DFT results

Formula; Space group; lab value; Method; Result
SrSnS3; Pnma; -; r²SCAN+rVV10; volume 22.6 Å³ per atom
ZnFe2Cr3O8; R-3m; -; r²SCAN; net moment 0.00 μB per atom
RhPS; Pmn2_1; RhPS (pyrite type): density = 6.14 g/cm³ (298 K, X-ray density); GGA-PBE; "density 5.84 g/cm³; energy above competing phases 39 meV/atom; cohesive energy 4.81 eV/atom"
WZ aluminum arsenide; -; AlAs (zincblende, F-43m): formation enthalpy = -116.3 kJ/mol (300 K); r²SCAN+rVV10; energy of formation -0.60 eV per atom
NaPd2AlO6; C2/m; -; r²SCAN+rVV10; bulk modulus 71 GPa
CuCoF6; P-31c; -; r²SCAN+U; volume 11.0 Å³ per atom
CeScMn4; I-4m2; -; r²SCAN; energy of formation -0.04 eV per atom
ZnN2H4Te; P2_1; -; GGA-PBE; net moment 0.00 μB per atom